DFT results

RuCu [C2/m]; r2SCAN; calculated density 10.93 g/cm3; energy above the convex hull of competing phases 30 meV/atom; atomisation energy per atom 5.07 eV per atom; total DOS at the Fermi energy 0.56 per eV per atom
Nb₁₀V₁₄InSn₇H₂ [Cmmm, No. 65]; r2SCAN; largest site-resolved magnetic moment 1.69 μ_B; saturation magnetisation μ_0M_s 0.00 T; magnitude of the spin polarization at the Fermi level 0.00 %
BiMn₃O₆ [P-1, No. 2]; HSE06; calculated minimum direct band gap 1.06 eV
V₂Cr₃Si [P4₂/mmc, No. 131]; r2SCAN; largest site-resolved magnetic moment 1.13 μ_B; saturation magnetisation μ_0M_s 0.00 T; magnitude of the spin polarization at the Fermi level 0.00 %; E(lowest non-FM order) − E(FM) -10 meV per magnetic atom
CoRh₂Si₂ [P-3m1, No. 164]; r2SCAN; calculated VBM–CBM gap 0.00 eV
Mg₃MnFe₄Mo₄O₁₆ [Cm, No. 8]; r²SCAN+U; compression modulus 173 GPa
NaInSe₂ [R-3m, No. 166]; DD-r²SCANH with spin-orbit coupling; DD-r2SCANH minimum direct gap minus fundamental gap 0.28 eV
K₃Ca₂Ni₄Fe₂O₁₆ [P-3m1, No. 164]; r2SCAN (remark: the magnetic order is undecided); largest site-resolved magnetic moment 1.21 μ_B; saturation magnetisation μ_0M_s 0.21 T; magnitude of the spin polarization at the Fermi level 53 %; E(lowest non-FM order) − E(FM) 1 meV per magnetic atom
FeP3N6 [Pna21]; r²SCAN+rVV10; calculated density 3.43 g/cm3; energy above the convex hull of competing phases -23 meV/atom; atomisation energy per atom 4.87 eV per atom
Be₂AsN₃ [Cmc2₁, No. 36]; r²SCAN+rVV10; magnetization M 0.00 μ_B/atom
ordered Cs₀.₅Rb₀.₅PaTe₃ [Fm-3m, No. 225]; r²SCAN+rVV10; V/N 41.2 A^3/atom
InCr₂BS₆ [P2₁/c, No. 14]; r²SCAN+rVV10; largest site-resolved magnetic moment 2.60 μ_B; saturation magnetisation μ_0M_s 0.00 T; E(lowest non-FM order) − E(FM) -11 meV per magnetic atom
BNO4 [Cc]; r²SCAN+rVV10; calculated density 2.12 g/cm3; energy above the convex hull of competing phases 35 meV/atom; atomisation energy per atom 4.91 eV per atom
Ti₄Mn₂InSn (1 1 3) [P-4m2, No. 115]; r2SCAN; surface energy per unit area 1.52 J m-2
Sr2CuSbO6 [Fm-3m]; r²SCAN+U; E_f -2.09 eV per atom
LiWO₂ [C2/c, No. 15]; r²SCAN+U; modulus of elasticity in shear 40 GPa; elastic modulus (E) 106 GPa
TiSiOF₆ [P2₁/c, No. 14]; r²SCAN+rVV10; magnetization M 0.00 μ_B/atom
Ba₂ZnSb₂ [Ibam, No. 72]; HSEsol; calculated VBM–CBM gap 0.73 eV
Ca₂Cu₅N₃ [P2₁/m, No. 11]; r2SCAN; calculated density 5.57 g/cm3; energy above the convex hull of competing phases 67 meV/atom; atomisation energy per atom 4.13 eV per atom; total DOS at the Fermi energy 0.30 per eV per atom
BaMgMnN₂ [P4/nmm, No. 129]; r2SCAN; V/N 16.7 A^3/atom
ReMn₃C [Pm-3m, No. 221]; r2SCAN; E_f 0.16 eV per atom
BaNi₂HfO₆ [Pmna, No. 53]; r²SCAN+U; E_f -2.27 eV per atom
Cr₂Co₄P₃ [Pnma, No. 62]; r2SCAN; largest site-resolved magnetic moment 2.74 μ_B; saturation magnetisation μ_0M_s 0.00 T; magnitude of the spin polarization at the Fermi level 0.00 %; E(lowest non-FM order) − E(FM) -22 meV per magnetic atom
Mg₃Mn₂N₄ [I4/mmm, No. 139]; r2SCAN; V/N 10.6 A^3/atom